Calculated properties

formula	space group	system	theory	remark	result
tetragonal iridium(IV) oxide	P42/mnm	vacancy-mediated antimony diffusion, on Ir's site, paired with a vacancy of Ir	DFT-r2SCAN	a structure wasn't relaxed in its final electronic state	Bader charge on Sb at the saddle point 3.01 e; local magnetic moment on Sb in the transition state 0 μ_B; relaxation volume ΔV_rel at the transition state 5.4 Å3; minimum Sb-O distance at the transition state 1.90 Å
Sb_i in amorphous Ta40W35Si25	-	relaxed from the largest voids, mean over sites	DFT-r2SCAN	a learned potential made the glass	net Bader charge on Sb at the saddle point of the lowest-barrier jump -0.67 e; atomic volume of Sb from Bader analysis, saddle point of the easiest hop 21.2 Å3; local moment on the Sb atom at the top of the lowest migration barrier 0 μ_B; shortest interatomic distance to Sb at the saddle point of the minimum-barrier jump 2.56 Å